Sc2SnTe in I41/amd by r²SCAN+rVV10 => volume 25 Å³ per atom
Y2Ru2Sn (001) in Immm by DFT (r2SCAN) (remark: on (001), C next to Y, H to Ru and Y) => barrier to splitting gaseous CH4 in r2SCAN 0.72 eV, barrier to splitting adsorbed CH4 in r2SCAN 0.87 eV, transition-state energy for splitting CH4 in r2SCAN 0.72 eV, energy of CH4's fragments side by side in r2SCAN -0.24 eV
K2TlIn9Ga6O24 in C2/m by DFT (r2SCAN) => shear modulus 67 GPa, Young's modulus 175 GPa
Cs3InS3 in C2/m by r²SCAN+rVV10 => formation energy -1.3 eV per atom
Bi3Ni3O11 in Pn-3, neutral O vacancy, O-rich by DFT (r2SCAN) => formation energy 0.9 eV
NaSr2YOs4Si4 in P4/mmm by DFT (r2SCAN) => calculated band gap 0.0 eV
P15S2 in Pc by r²SCAN+rVV10 => net magnetic moment 0.0 μB per atom
CsBa3(CN2)(N3)F4 in P-42m by r²SCAN+rVV10 => net magnetic moment 0.0 μB per atom
L21 Co2TaAl (331) by DFT (r2SCAN) => surface energy 3.0 J/m²
Mg2PCl in I-42d by hybrid DFT (HSE06) => calculated least direct gap 2.90 eV
InGa2S4 (010) in P1 by r²SCAN+rVV10 => surface energy 0.5 J/m²
SrCaAlTaO6 in Pc by hybrid DFT (HSE06) => calculated band gap 5.6 eV
Ta3Nb2O11ClF in Cmcm by r²SCAN+D4 => volume 15 Å³ per atom
CuNb2F14 in C2, (001) surface by HSE06, as a correction to r²SCAN+rVV10 => ionisation energy by HSE06 11.56 eV, electron affinity by HSE06 at the most stable face 9.07 eV
UAu2Al2 (112) in P4/nmm by DFT (r2SCAN) (remark: on (112), N next to U, H to Al, Au and U) => energy of NH3's fragments side by side in r2SCAN -0.73 eV
CaMn(BO3)2 in R-3, neutral O vacancy by r²SCAN+rVV10 => change of the net moment by a vacancy 2 μB
NaSnSi3P4 in C2/m by hybrid DFT (HSE06) => calculated least direct gap 1.68 eV
RbSnGeSiP3 in C2/m by hybrid DFT (HSE06) => calculated band gap 1.8 eV
CdPd7BrF15 in P1 by r²SCAN0 => volume 13 Å³ per atom
BaHgS2 in Pmc21 by r²SCAN+rVV10 => bulk modulus 42 GPa
HfMoO5 in C2/c by DFT (r2SCAN) => formation energy -2.7 eV per atom
SiC in P42/mnm by a calculation of effective masses (r²SCAN on HSE06's structure, without spin-orbit coupling) => density-of-states mass of the electrons 0.58 mₑ, density-of-states mass of the holes 1.82 mₑ, mean hole mass 0.62 mₑ, electrons' least distance to the next band, among the states near their edge 2.35 eV, electron mass in the lightest direction 0.34 mₑ, electron mass in the heaviest direction 0.45 mₑ [expt.: SiC (alpha, wurtzite, P63mc): electron mass 0.6 m_e (300 K); SiC (α, hexagonal, P63mc): hole mass 1 m_e]
Fe2Cr3O12 in R-3, (01-12) surface, slab: large by the study of adsorption in HSE06 (starting from r²SCAN's structures) => adsorption energy of OH by HSE06 2.35 eV
InSbO4 in P21/c by DFT (r2SCAN) => shear modulus 91 GPa, Young's modulus 235 GPa
Ba4Fe3Ti(SO4)8 in P-1 by r²SCAN+U => volume 14 Å³ per atom
CdBe3S4 in I-42m by r²SCAN+rVV10 => net magnetic moment 0.0 μB per atom
KTi2CO2 in P63/mmc by DFT (r2SCAN) => shear modulus 108 GPa, Young's modulus 265 GPa
Mg6SbAsN2 in P4/mmm by r²SCAN+rVV10 => volume 16 Å³ per atom
Li12Ag36Po5Te2 in P-3, neutral Li vacancy by DFT (r2SCAN) => change of the net moment by a vacancy 0.00 μB
Pd5AlTe2 in I4/mmm by DFT (r2SCAN) => volume 19 Å³ per atom
Cs2GeTe3 in C2/m by hybrid DFT (HSE06) => calculated least direct gap 1.04 eV, calculated band gap with spin-orbit coupling 1.00 eV
ScFe2Rh4Hg2H in I4/mmm by DFT (r2SCAN) => largest atomic moment 3.43 μB, magnetisation 0.00 T, size of the spin polarisation at Fermi level 0.00 %, lead of parallel spins over the best other order -62.6 meV per magnetic atom